{"compound": "Bi2Sb2S3Te3", "space_group": "P2/m", "system": "sheet, 1 layer", "method": "HSE06+D3", "EA [eV]": 4.8}
{"compound": "Rb2LiIrH6", "space_group": "P-3m1", "system": "(11-20) surface, 8.9 Å film", "method": "r2SCAN", "EA [eV]": 1.7}
{"compound": "BaGd2PdO5", "space_group": "P4/mbm", "system": "(101) surface, 8.7 Å film", "method": "HSE06", "EA [eV]": 2.6}
{"compound": "Cs2SnCl2At2", "space_group": "I4/mmm, #139", "system": "(100)-oriented surface, d_slab = 5.6 Å", "method": "HSE06", "EA [eV]": 2.2}
{"compound": "SrHOCl", "space_group": "P63mc, #186", "system": "(11-20)-oriented surface, d_slab = 8.2 Å", "method": "r2SCAN", "EA [eV]": 1.2}
{"compound": "ScIn3GaN5", "space_group": "R3m", "system": "(11-20) surface, 3.4 Å film", "method": "PBEsol", "EA [eV]": 3.5}
{"compound": "anticotunnite Li2O", "system": "(001)-oriented surface, d_slab = 8.7 Å", "method": "rev-vdW-DF2", "EA [eV]": 1.5}
{"compound": "CdPbAsP", "space_group": "Cc, #9", "system": "(010)-oriented surface, d_slab = 8.6 Å", "method": "r2SCAN", "EA [eV]": 4.5}